{"compound": "Cr₂MoN₂Nb", "space_group": "P4mm", "system": "-0.5% (001) biaxial strain", "method": "r²SCAN", "near-Fermi-level density of states (DOS, window half-width ≈ 0.2 eV) [states/eV per atom]": 0.379, "strain-induced change in total energy [meV per atom]": 1.402, "average in-plane stress (tensile positive) [GPa]": -3.935}
{"compound": "In₃Sc₄Se", "space_group": "Cmmm", "system": "with the lattice vectors of Sc₄In₃Te", "method": "HSE06", "near-Fermi-level density of states (DOS, window half-width ≈ 0.2 eV) [states/eV per atom]": 0.559}
{"compound": "Mg₃Ni₃P₄", "space_group": "P4̄3m", "method": "r²SCAN", "near-Fermi-level density of states (DOS, window half-width ≈ 0.2 eV) [states/eV per atom]": 0.416}
{"compound": "C₅Si₂TiV₂", "space_group": "P3m1", "system": "+1% (0001) biaxial strain", "method": "GGA-PBEsol", "remark": "doubtful: the average over energy may be far from the value at the Fermi level itself, and can even change the other way", "near-Fermi-level density of states (DOS, window half-width ≈ 0.2 eV) [states/eV per atom]": 0.472}
{"compound": "Al₂CoPd₆", "space_group": "Fmmm", "method": "vdW-DF-C09", "near-Fermi-level density of states (DOS, window half-width ≈ 0.2 eV) [states/eV per atom]": 0.873, "spin polarization near E_F [%]": -62.17, "largest local magnetic moment (spin contribution) [μB]": 1.673}
{"compound": "Ge2S3Te", "system": "sheet, +1.6% biaxial strain in its plane", "method": "r²SCAN+rVV10", "near-Fermi-level density of states (DOS, window half-width ≈ 0.2 eV) [states/eV per atom]": 0.202}
{"compound": "MgSn3", "space_group": "Pm-3m", "method": "LDA", "near-Fermi-level density of states (DOS, window half-width ≈ 0.2 eV) [states/eV per atom]": 0.439}
{"compound": "TcAuF6", "space_group": "R-3", "method": "GGA-PBEsol", "remark": "doubtful: the average over energy may be far from the value at the Fermi level itself, and can even change the other way", "near-Fermi-level density of states (DOS, window half-width ≈ 0.2 eV) [states/eV per atom]": 1.426}
{"compound": "LiMoOP", "space_group": "Pmma", "method": "revTPSS", "near-Fermi-level density of states (DOS, window half-width ≈ 0.2 eV) [states/eV per atom]": 0.618}
{"compound": "Co₂FeGe", "space_group": "P4/mmm", "system": "+1.6% (001) biaxial strain", "method": "GGA-PBEsol", "near-Fermi-level density of states (DOS, window half-width ≈ 0.2 eV) [states/eV per atom]": 0.702, "⟨v_F⟩ [10⁵ m/s]": 2.738, "spin polarization near E_F [%]": -48.05, "largest local magnetic moment (spin contribution) [μB]": 2.747, "MCA energy (positive for easy-axis anisotropy) [meV per atom]": -0.058, "magnetocrystalline anisotropy constant K (K > 0 for an easy axis) [MJ/m³]": -0.814}
{"compound": "CoPtNi2Cu4", "space_group": "I4mm", "method": "GGA-PBEsol", "near-Fermi-level density of states (DOS, window half-width ≈ 0.2 eV) [states/eV per atom]": 1.228, "spin polarization near E_F [%]": -61.55, "isotropic shear modulus μ (Hill approximation) [GPa]": 68.33, "isotropic Young's modulus in the Voigt–Reuss–Hill (VRH) scheme [GPa]": 184.3, "elastic stiffness c11 [GPa]": 256.6, "elastic stiffness c12 [GPa]": 179.9}
{"compound": "AlCuPt", "space_group": "Imma", "system": "at p = 10 GPa", "method": "rev-vdW-DF2", "near-Fermi-level density of states (DOS, window half-width ≈ 0.2 eV) [states/eV per atom]": 0.365}
{"compound": "CaCoGe₂Ni", "space_group": "I4̄m2", "method": "optPBE-vdW", "near-Fermi-level density of states (DOS, window half-width ≈ 0.2 eV) [states/eV per atom]": 0.624, "spin polarization near E_F [%]": 3.01, "largest local magnetic moment (spin contribution) [μB]": 0.664}
{"compound": "CaFeNiSi₂", "space_group": "I4̄m2", "method": "HSE06", "remark": "doubtful: the average over energy may be far from the value at the Fermi level itself, and can even change the other way", "near-Fermi-level density of states (DOS, window half-width ≈ 0.2 eV) [states/eV per atom]": 0.235}
{"compound": "delta′-niobium nitride", "space_group": "P6₃/mmc", "system": "[0001]–[11̄00] shear strain: +3.38%", "method": "BLYP", "near-Fermi-level density of states (DOS, window half-width ≈ 0.2 eV) [states/eV per atom]": 0.223, "⟨v_F⟩ [10⁵ m/s]": 4.096, "strain-induced change in total energy [meV per atom]": 6.681, "shear stress component [GPa]": 5.691}
{"compound": "GaHf₄NiRu₂", "space_group": "R3̄m", "method": "LAK", "near-Fermi-level density of states (DOS, window half-width ≈ 0.2 eV) [states/eV per atom]": 0.646}